Computed values

Task: estimate the HSE06 on r²SCAN geometries result for an In atom (bonded to 5 O; 2.94 Å from the defect) at interstitial H (charge +1; as a hydroxyl; nearest metals Zn at 2.2 Å, Zn at 2.4 Å, Zn at 2.7 Å, In at 2.7 Å and In at 2.9 Å) in InGaZnO4 (amorphous) (remark: such values missed their lab check, which had only other elements; a learned potential made the glass; the sign means little, as η is near 1).
Answer: C_Q (e²qQ/h) of ¹¹⁵In 232 MHz